Computed values

Within GFN1-xTB (tight binding), InGa4P3As2 (R3m) (+2% uniaxial strain along [0001]) is found to have an energy difference ΔE with respect to the unstrained lattice of 3.154 meV per atom and a σ_uniaxial (tensile > 0) of 2.149 GPa.